Simulation summary

Crystal; Space group; System; Theory; Remark; Result
cubic PbVO3; -; no spin; revPBE; -; density of states N(E) averaged over approximately EF ± 0.4 eV 0.389 states/eV per atom
Cs4NiAs2Cl12; No. 166; -; LDA; doubtful; conduction-band effective mass 3.07 m₀
InSe; -; sheet; RPBE; -; lowest Γ-point phonon frequency excluding acoustic modes (imaginary reported as negative) 36.84 cm⁻¹
half-Heusler TiNiGe; No. 216; -; MACE-MPA-0+D3(BJ) (machine-learned potential); -; lowest Γ-point phonon frequency excluding acoustic modes (imaginary reported as negative) 234.6 cm⁻¹